compound & case & method & remark & core-level Ru 3d5/2 binding-energy shift (relative to the substrate's own line) [eV] \\
\hline
bare RuAl (110) substrate & surface Ru atom (bonded to H, 6 Al and 4 Ru, and to Al of the adsorbate; 0.1 Å above the adsorbate-free surface's top heavy atom) beside intact adsorbed AlHMe2, coverage 1.00 per nm² & RPBE ΔSCF on r²SCAN+rVV10 geometries & its lab check passed, but had no case like this; partly dissociated, with a bond stretched by over 18%; at best metastable, as a reacted form is lower & 0.27 \\